First-principles data

Task: estimate the PBEsol result for Ba2PtAu in R3m.
Answer: volume per atom 38.0 Å³/atom

Task: estimate the PET-OMAD-S (machine-learned potential) result for NbVReMoB4 in Cm (SL with (m, n) = (1, 1)).
Answer: volume per atom 10.0 Å³/atom

Q: What does r2SCAN give for ordered Pd2AgZn0.5Hg0.5 in P4/mmm (SL with (m, n) = (1, 1))?
A: The volume per atom is 16.0 Å³/atom.

Task: estimate the r2SCAN result for ordered HfFeIrAl0.5Ga0.5 in P-4m2 (SL with (m, n) = (1, 1)).
Answer: volume per atom 14.5 Å³/atom

Task: estimate the LDA result for CrMoAs4 in P-3m1 (SL with (m, n) = (2, 2)).
Answer: volume per atom 17.3 Å³/atom

Task: estimate the PBEsol result for SmInTe2 in R-3m.
Answer: volume per atom 32.5 Å³/atom

Task: estimate the rVV10 result for ordered MnAl0.5In0.25Ga0.25 in P4/mmm (SL with (m, n) = (1, 1)).
Answer: volume per atom 14.3 Å³/atom

Q: What does BEEF-vdW give for Nb3Ta2Mo2 in R-3m?
A: The volume per atom is 17.5 Å³/atom.

Task: estimate the MACE-MPA-0 (machine-learned potential) result for Mg2LiY in P4/mmm (SL with (m, n) = (4, 4)).
Answer: volume per atom 24.3 Å³/atom

Task: estimate the Stillinger-Weber (force field) result for CdZn5Se3S3 in R3 (SL with (m, n) = (2, 2)).
Answer: volume per atom 22.1 Å³/atom

Task: estimate the PBEsol result for InCrFBrCl in Pmmm (SL with (m, n) = (3, 3)).
Answer: volume per atom 21.2 Å³/atom

Q: What does PBEsol give for ordered CaMg0.75Cd0.25 in Im-3m?
A: The volume per atom is 29.2 Å³/atom.

Task: estimate the r2SCAN result for IrPtAl2 in P-3m1 (SL with (m, n) = (3, 3)).
Answer: volume per atom 13.9 Å³/atom

Task: estimate the HSE12s result for Ca2Eu2As2O in I4/mmm (1 + 1 superlattice).
Answer: volume per atom 24.3 Å³/atom

Task: estimate the PBEsol result for Nb10CuAg in Cmmm (SL with (m, n) = (1, 1)).
Answer: volume per atom 16.9 Å³/atom

Task: estimate the EAM (force field) result for TiNi2Al2 in R3m.
Answer: volume per atom 14.8 Å³/atom

Task: estimate the PBEsol result for ordered Mo0.25W0.75 in Immm.
Answer: volume per atom 15.6 Å³/atom

Q: What does r2SCAN give for CoGaGe in Pnma?
A: The volume per atom is 14.4 Å³/atom.

Task: estimate the PBEsol result for Y4PdPtAl2 in Pmm2 (SL with (m, n) = (2, 2)).
Answer: volume per atom 22.7 Å³/atom

Q: What does PET-MAD-S 1.6 (machine-learned potential) give for MgHfZrPd in P4mm?
A: The volume per atom is 20.1 Å³/atom.

Q: What does r2SCAN give for BaSrLa2N2O2 in R3m (1 + 1 superlattice)?
A: The volume per atom is 19.0 Å³/atom.

Q: What does SevenNet-l3i5 (machine-learned potential) give for Ag5Pd5Sn2 in Pmmm (SL with (m, n) = (1, 1))?
A: The volume per atom is 17.4 Å³/atom.

Q: What does r2SCAN give for Ti3MoCu2 in P4/mmm?
A: The volume per atom is 14.8 Å³/atom.

Q: What does r2SCAN give for RhSnPb in Pba2 (SL with (m, n) = (2, 2))?
A: The volume per atom is 21.9 Å³/atom.